{"compound": "MoW", "space_group": "R3", "system": "neutral W antisite on the Mo site (W_Mo) (14-fold site), 32-atom cell", "method": "r²SCAN", "mean outward shift of the defect site's first shell of neighbours [Å]": 0.000, "largest shift of a host atom [Å]": 0.015}
{"compound": "AlCuPtIr", "space_group": "F-43m", "system": "neutral Ir vacancy defect (v_Ir), 32-atom cell", "method": "r²SCAN", "mean outward shift of the defect site's first shell of neighbours [Å]": -0.085, "largest shift of a host atom [Å]": 0.127}
{"compound": "Nb5TaC3", "space_group": "R3", "system": "neutral Ta vacancy defect (v_Ta), 36-atom cell", "method": "r²SCAN", "mean outward shift of the defect site's first shell of neighbours [Å]": 0.075, "largest shift of a host atom [Å]": 0.080}
{"compound": "VTa3NbC5", "space_group": "R3m", "system": "neutral Ta vacancy (site 2 of 3), 40-atom cell", "method": "r²SCAN", "mean outward shift of the defect site's first shell of neighbours [Å]": 0.029, "largest shift of a host atom [Å]": 0.154}
{"compound": "ScIr2Ga4", "space_group": "R-3m", "system": "neutral Ga vacancy (11-fold site), 49-atom cell", "method": "r²SCAN", "mean outward shift of the defect site's first shell of neighbours [Å]": -0.087, "largest shift of a host atom [Å]": 0.253}
{"compound": "ReCoSr2O6", "space_group": "P21/c", "system": "neutral Re vacancy defect (v_Re), 40-atom cell", "method": "r²SCAN", "remark": "not the ground state", "mean outward shift of the defect site's first shell of neighbours [Å]": 0.296, "largest shift of a host atom [Å]": 0.405}
{"compound": "ZnHgCd2Te4", "space_group": "Pmm2", "system": "neutral Zn vacancy defect (v_Zn), 32-atom cell", "method": "r²SCAN", "mean outward shift of the defect site's first shell of neighbours [Å]": -0.112, "largest shift of a host atom [Å]": 0.176}
{"compound": "Al7GaN4P4", "space_group": "Cm", "system": "neutral Ga antisite on the Al site (Ga_Al) (site 1 of 7), 48-atom cell", "method": "r²SCAN", "mean outward shift of the defect site's first shell of neighbours [Å]": 0.070, "largest shift of a host atom [Å]": 0.077}
{"compound": "Tl13Na3K8", "space_group": "R-3m", "system": "neutral Na antisite on the Tl site (Na_Tl) (next to 4 K, 2 Na and 6 Tl), 24-atom cell", "method": "r²SCAN", "mean outward shift of the defect site's first shell of neighbours [Å]": 0.071, "largest shift of a host atom [Å]": 0.148}
{"compound": "CuBaN", "space_group": "P-1", "system": "neutral N vacancy defect (v_N) (site 2 of 2), 36-atom cell", "method": "r²SCAN", "mean outward shift of the defect site's first shell of neighbours [Å]": -0.048, "largest shift of a host atom [Å]": 0.126}
{"compound": "PdAuO2", "space_group": "P63/mmc", "system": "neutral Au-on-Pd antisite, 32-atom cell", "method": "r²SCAN", "mean outward shift of the defect site's first shell of neighbours [Å]": 0.147, "largest shift of a host atom [Å]": 0.162}
{"compound": "In8P3As4Sb", "space_group": "R3m", "system": "neutral In vacancy defect (v_In) (site 8 of 8), 48-atom cell", "method": "r²SCAN", "mean outward shift of the defect site's first shell of neighbours [Å]": -0.028, "largest shift of a host atom [Å]": 0.342}